formula & symmetry & system & functional & remark & result & measured \\
\hline
cubic NbAg3 & Pm-3m, no. 221 & - & GGA-PBE & - & mean density of states in a window of roughly ±0.2 eV centred on EF 2.160 states/eV per atom; mean Fermi speed 1.817 10⁵ m/s & - \\
monoclinic SnGe2 & C2/m, no. 12 & +3% biaxial strain parallel to (001) & DFT-LDA & - & mean density of states in a window of roughly ±0.2 eV centred on EF 0.085 states/eV per atom & - \\
rock-salt GaAs & Fm-3m & - & RPBE & - & mean density of states in a window of roughly ±0.2 eV centred on EF 0.602 states/eV per atom; mean Fermi speed 8.845 10⁵ m/s; shear modulus (VRH average) 19.72 GPa; E_VRH 53.65 GPa; energy difference ΔE with respect to the zincblende phase 353.8 meV atom⁻¹; transverse sound velocity vt of the polycrystalline aggregate 1.841 km s⁻¹ & GaAs (F-43m): shear modulus = 47 GPa (polycrystal, 298 K), Young's modulus = 116 GPa, transverse speed of sound = 3.35 km/s (300 K) \\
rhombohedral Ta3WVC5 & R3m, no. 160 & - & r²SCAN & - & mean density of states in a window of roughly ±0.2 eV centred on EF 0.407 states/eV per atom & - \\
cubic Au & Fm-3m, no. 225 & - & GGA-PBEsol & - & mean density of states in a window of roughly ±0.2 eV centred on EF 0.285 states/eV per atom; mean Fermi speed 13.37 10⁵ m/s; shear modulus (VRH average) 25.76 GPa; E_VRH 73.68 GPa; elastic tensor component C11 194.5 GPa; elastic tensor component C12 166.1 GPa & shear modulus = 28 GPa (fcc, 293 K), Young's modulus = 78 GPa (293 K), C11 = 186 GPa (fcc, single crystal, 298 K), C12 = 157 GPa (fcc, single crystal, 298 K) \\
hexagonal ZrMoTe4 & P-6m2, no. 187 & - & r2SCAN+rVV10 & - & mean density of states in a window of roughly ±0.2 eV centred on EF 0.210 states/eV per atom & - \\
Ni3Sn2Sb2 & C2/m & +3% uniaxial strain along [001] & DFT-LDA & - & mean density of states in a window of roughly ±0.2 eV centred on EF 0.408 states/eV per atom; elastic strain energy 5.251 meV atom⁻¹; uniaxial stress (tension positive) 3.104 GPa & - \\
cubic Mo3Os & Pm-3n, no. 223 & at the lattice parameters of Nb3Os & DFT-LDA & - & mean density of states in a window of roughly ±0.2 eV centred on EF 1.225 states/eV per atom & - \\
trigonal Na2NiGeO4 & P-3m1, no. 164 & - & GGA-PBEsol & - & mean density of states in a window of roughly ±0.2 eV centred on EF 0.529 states/eV per atom; spin polarization P close to the Fermi level 27.99 %; highest spin magnetic moment among all atomic sites 0.604 μB & - \\
orthorhombic Fe2CuNi5 & Pmmm, no. 47 & -0.5% biaxial strain parallel to (001) & r²SCAN & - & mean density of states in a window of roughly ±0.2 eV centred on EF 0.531 states/eV per atom; spin polarization P close to the Fermi level -49.96 %; highest spin magnetic moment among all atomic sites 3.220 μB & - \\
tetragonal CeFeSi & P4/nmm, no. 129 & - & GGA-PBEsol & doubtful & mean density of states in a window of roughly ±0.2 eV centred on EF 1.278 states/eV per atom; spin polarization P close to the Fermi level 31.97 % & - \\
hexagonal VMo2CrN4 & P-6m2, no. 187 & at the lattice parameters of TaMo2CrN4 & GGA-PBE & doubtful & mean density of states in a window of roughly ±0.2 eV centred on EF 0.511 states/eV per atom & - \\
α-Fe & - & - & GGA-PBE & - & mean density of states in a window of roughly ±0.2 eV centred on EF 0.937 states/eV per atom; mean Fermi speed 4.152 10⁵ m/s; spin polarization P close to the Fermi level 46.53 %; highest spin magnetic moment among all atomic sites 2.160 μB & ordered moment = 2.18 μB (for Fe, net of 3d and 4s parts, neutron diffraction) \\
WC-type NbN & P-6m2, no. 187 & +0.5% biaxial strain parallel to (0001) & r²SCAN & - & mean density of states in a window of roughly ±0.2 eV centred on EF 0.086 states/eV per atom; elastic strain energy 1.270 meV atom⁻¹; mean in-plane normal stress in the tension-positive convention 3.769 GPa & - \\
rhombohedral SnBiSbTe4 & R3m, no. 160 & - & rev-vdW-DF2 & - & mean density of states in a window of roughly ±0.2 eV centred on EF 0.260 states/eV per atom & - \\
hexagonal Li2NCl & P-6m2, no. 187 & - & GGA-PBE & - & mean density of states in a window of roughly ±0.2 eV centred on EF 0.155 states/eV per atom & - \\
Sr2OsGeO6 & Fm-3m & - & GGA-PBE & - & mean density of states in a window of roughly ±0.2 eV centred on EF 0.393 states/eV per atom; spin polarization P close to the Fermi level -72.80 % & - \\
hexagonal GdAg3Si2 & P6/mmm, no. 191 & - & DFT-LDA & doubtful & mean density of states in a window of roughly ±0.2 eV centred on EF 0.756 states/eV per atom; spin polarization P close to the Fermi level -47.44 % & - \\
ThRu2 & Fd-3m & +2% biaxial strain in the (001) plane & SCAN & doubtful: the average over energy may be far from the value at the Fermi level itself, and can even change the other way & mean density of states in a window of roughly ±0.2 eV centred on EF 1.117 states/eV per atom & - \\
Cd3SeTe2 & C2 & +1.5% biaxial strain in the (001) plane & vdW-DF-cx & - & mean density of states in a window of roughly ±0.2 eV centred on EF 0.019 states/eV per atom & - \\
MnWF6 & R-3 & -1.6% biaxial strain in the (0001) plane & GGA-PBE & - & mean density of states in a window of roughly ±0.2 eV centred on EF 0.817 states/eV per atom; spin polarization P close to the Fermi level -100 %; highest spin magnetic moment among all atomic sites 4.517 μB & - \\
TaAl & P4/mmm & - & LDA (VWN) & doubtful & mean density of states in a window of roughly ±0.2 eV centred on EF 0.365 states/eV per atom & - \\
L10 NiZn & P4/mmm & - & r²SCAN & - & mean density of states in a window of roughly ±0.2 eV centred on EF 0.288 states/eV per atom & - \\
monoclinic NbRe3 & P2/m, no. 10 & - & GGA-PBEsol & - & mean density of states in a window of roughly ±0.2 eV centred on EF 0.893 states/eV per atom; mean Fermi speed 5.205 10⁵ m/s; ħω_p (directional average) 7.697 eV; direction-averaged ρλ 5.511 10⁻¹⁶ Ω m² & - \\
cubic Mn4N & Pm-3m, no. 221 & - & GGA-PBEsol & doubtful & mean density of states in a window of roughly ±0.2 eV centred on EF 0.967 states/eV per atom; spin polarization P close to the Fermi level 59.44 %; highest spin magnetic moment among all atomic sites 3.049 μB & ordered moment = 3.85 μB (ε, for Mn, 77 K, Mn I site, neutron diffraction) \\
trigonal CuFeOTe & P3m1, no. 156 & - & r²SCAN & not the ground state & mean density of states in a window of roughly ±0.2 eV centred on EF 0.510 states/eV per atom; mean Fermi speed 3.242 10⁵ m/s; spin polarization P close to the Fermi level -50.33 %; highest spin magnetic moment among all atomic sites 3.328 μB & - \\
orthorhombic TaNb2 & Fmmm, no. 69 & -2.4% biaxial (001) strain at constant perpendicular cell length & LAK & - & mean density of states in a window of roughly ±0.2 eV centred on EF 1.250 states/eV per atom; mean Fermi speed 5.162 10⁵ m/s & - \\
trigonal TiTaAlC & P-3m1, no. 164 & -3% biaxial strain parallel to (0001) & r²SCAN & - & mean density of states in a window of roughly ±0.2 eV centred on EF 0.267 states/eV per atom & - \\
rhombohedral NiAl3 & R-3m, no. 166 & +1.5% biaxial (0001) strain at constant perpendicular cell length & rev-vdW-DF2 & - & mean density of states in a window of roughly ±0.2 eV centred on EF 0.322 states/eV per atom & - \\
tetragonal LiCu3 & I4/mmm, no. 139 & - & WC & - & mean density of states in a window of roughly ±0.2 eV centred on EF 0.301 states/eV per atom; mean Fermi speed 8.841 10⁵ m/s & - \\
Fe3Co2Mn & P-3m1 & +1% biaxial strain in the (0001) plane & GGA-PBEsol & - & mean density of states in a window of roughly ±0.2 eV centred on EF 0.977 states/eV per atom; spin polarization P close to the Fermi level 30.86 %; highest spin magnetic moment among all atomic sites 2.554 μB; elastic strain energy 2.743 meV atom⁻¹; mean in-plane normal stress in the tension-positive convention 4.077 GPa & - \\
rock-salt InSe & Fm-3m & - & GGA-PBE & - & mean density of states in a window of roughly ±0.2 eV centred on EF 0.493 states/eV per atom; mean Fermi speed 8.512 10⁵ m/s & - \\